A vacancy on the S sublattice (V<sub>S</sub>) in AgBiP<sub>2</sub>S<sub>6</sub> (No. 2) (lattice site 2i, frac. coords [0.18, 0.82, 0.08]) was studied in r2SCAN+rVV10 with HSE06 band edges (remark: further charges may be stable), where its (2+/0) thermodynamic transition level above the valence band edge equals 0.48 eV, its (2+/0) thermodynamic transition level below the conduction band edge equals 1.43 eV, its (0/2-) thermodynamic transition level above the valence band edge equals 1.59 eV and its (0/2-) thermodynamic transition level below the conduction band edge equals 0.32 eV.